DFT results

[r²SCAN] (010)-oriented VW₂GeSi₅ surface (#42), 6.8 Å film: E_vac − EF = 4.4 eV
[r2SCAN+SOC] (101̄0)-oriented Mg₃Y₃PtPd₂ surface (#189), 12.6 Å film: E_vac − EF = 3.1 eV
[HISS] Sn4GeTe5 (R-3m), (11-20) surface, 4.4 Å film (remark: doubtful: it includes the strain energy of another functional's geometry): surface energy γ = 0.1 J/m²
[r2SCAN+SOC] WP₄ (#15): E_form = -0.3 eV atom⁻¹
[r²SCAN] Y₂PdCu₃Ga₄ (#115), neutral Ga-site vacancy (site 3 of 3), 30-atom cell: electronic DOS in a window of about ±0.4 eV centered on the Fermi energy = 0.466 states/eV per atom
[HSE] ZnSb2 (P43212): calculated band gap = 1.4 eV
[r2SCAN+SOC] TaNb₅C₆ (#164), S-for-C substitution (site 3 of 3), 1 in 24: electronic DOS in a window of about ±0.4 eV centered on the Fermi energy = 0.306 states/eV per atom
[GGA-PBEsol] Cd₄Zn₂Se₃STe₂ (#8): E_form = -0.5 eV atom⁻¹
[HSE12s] Ti₃RuZn₂, slab cut parallel to the (101) plane, about 9 Å thick ({310} on the underlying cubic axes): E_vac − EF = 3.8 eV
[HSE] (110)-oriented Co₄PdNi surface (#38), 6.4 Å film (remark: doubtful: the cells may be in different spin or electronic states, so their differences needn't come from the stated change): electronic DOS in a window of about ±0.2 eV centered on the Fermi energy = 0.197 states/eV per atom, spin polarization around the Fermi energy = 1.01 %, maximum site-projected spin moment = 2.251 μ_B
[SOGGA] YLuS₃ (#63), neutral He in an interstitial position, 30-atom cell, from the pure elements (remark: doubtful: it includes the strain energy of another functional's geometry): defect formation energy = 1.1 eV
[LDA] (001)-oriented LiRuO₃ surface (#11), 7.1 Å film: E_vac − EF = 6.1 eV
[HSE] (100)-oriented TiNi₄Cu₃ surface (#139), 5.5 Å film: electronic DOS in a window of about ±0.2 eV centered on the Fermi energy = 0.344 states/eV per atom
[HSE] Zr₆AuGa (#200), neutral Zr antisite on the Au site, 32-atom cell: electronic DOS in a window of about ±0.4 eV centered on the Fermi energy = 0.822 states/eV per atom
[GGA-PBEsol] PdSn₄ (#12), Sb-for-Sn substitution (site 3 of 3), 1 in 24: a-axis lattice constant = 9.201 Å, lattice constant b = 9.133 Å, unit-cell parameter c = 5.609 Å, ⟨d⟩ from the doped site to its 2 NNs = 2.764 Å, relative change in volume per atom = 0.139 %
[r²SCAN] (100)-oriented BaVAs₂O₈ surface (#12), 8.2 Å film: electron affinity = 5.9 eV
[HSE] NiSbTe (P213), (001) surface, 12.5 Å film: electronic DOS in a window of about ±0.2 eV centered on the Fermi energy = 0.332 states/eV per atom
[MACE-MPA-0 (machine-learned potential)] KLaTi2O6 (C2/m), neutral O vacancy (4-fold site), 30-atom cell, from the pure elements: defect formation energy = 5.7 eV
[LDA] CaAgAl₆ (#123), neutral Ag antisite on the Ca site, 32-atom cell, from the pure elements (remark: doubtful: it includes the strain energy of another functional's geometry): defect formation energy = 2.9 eV
[vdW-DF-cx] ScSbO₄ (#109), neutral Sc-site vacancy, 24-atom cell: calculated largest gap near EF = 0.723 eV, calculated occupied-unoccupied gap = 0.000 eV
[rev-vdW-DF2] (110)-oriented LiTl surface (#221), 16.9 Å film: electronic DOS in a window of about ±0.2 eV centered on the Fermi energy = 0.356 states/eV per atom
[r²SCAN] (010)-oriented Ti₂GeO₆ surface (#15), 12.3 Å film: electron affinity = 3.3 eV
[r²SCAN] BaPt₂AsSb (#11): E_form = -0.9 eV atom⁻¹
[r2SCAN+rVV10] Ir₂YO₆ (#162): magnetic moment per atom = 0.3 Bohr magnetons per atom
[HSE] BaSrPdAl (#160), In-for-Al substitution, 1 in 7: electronic DOS in a window of about ±0.4 eV centered on the Fermi energy = 0.749 states/eV per atom
[LDA] GeI₂ (#186), 2D form, 1 layer: me* = 0.20 m_0
[r²SCAN] (100)-oriented Sr₄PbS₅ surface (#139), 4.2 Å film: electron affinity = 2.1 eV
[SOGGA] YRuGa (#187), neutral Y-site vacancy, 36-atom cell: electronic DOS in a window of about ±0.4 eV centered on the Fermi energy = 0.646 states/eV per atom
[r²SCAN] La₂RhBi₄ (#115), Pb-for-Bi substitution (site 2 of 3), 1 in 16: electronic DOS in a window of about ±0.4 eV centered on the Fermi energy = 0.667 states/eV per atom
[r²SCAN] Sc₃Cu₄Ge₄ (#71), Li-for-Cu substitution, 12.5% Li: a-axis lattice constant = 4.006 Å, lattice constant b = 6.523 Å, unit-cell parameter c = 13.31 Å, ⟨d⟩ from the doped site to its 5 NNs = 2.466 Å, relative change in volume per atom = 0.484 %
[r²SCAN] (110)-oriented ScIrBi surface (#216), 6.8 Å film: average nearest-neighbor distance ⟨dNN⟩ = 2.683 Å, slab thickness d between the centres of the outermost atoms = 4.859 Å, minimum interatomic distance = 2.571 Å
[v2-sregTM] (100)-oriented Pd₂AuIn₂ surface (#127), 11.1 Å film: E_vac − EF = 4.3 eV